First-principles data

| Crystal | Case | Theory | Remark | Lower limit of log_10[R_uptake(Ru(0001))/R_uptake(SiO₂)] at 150 °C | Lower limit of log_10[R_uptake(Ru(0001))/R_uptake(SiO₂)] at 250 °C | Lower limit of log_10[R_uptake(Ru(0001))/R_uptake(SiO₂)] at 350 °C | Upper bound of log_10(r_Ru(0001)/r_SiO₂), r = uptake rate, at 150 °C | Upper bound of log_10(r_Ru(0001)/r_SiO₂), r = uptake rate, at 250 °C | Upper bound of log_10(r_Ru(0001)/r_SiO₂), r = uptake rate, at 350 °C |
|---|---|---|---|---|---|---|---|---|---|
| pristine Ru(0001) compared to a-SiO₂ with a surface OH density of 4.1 per nm² | initial uptake of RuO4 after the inhibitor iodoethane (100 Pa; a layer with a one-molecule gap in each cell wherever it stays), precursor pressure of 10 Pa | transition-state theory on r2SCAN+rVV10 (no better than guessing on published processes) | this method missed its lab check on sticking probabilities; first steps on ideal surfaces, not a film's selectivity; one patch of a glass that a learned potential made; the limits are for a further step that takes 1 s or no time; the slab has a lower form; this approach missed its lab check on selectivity; uptake on Ru(0001) may be too high | 11.3 | 10.0 | 9.1 | 23.4 | 22.0 | 21.1 |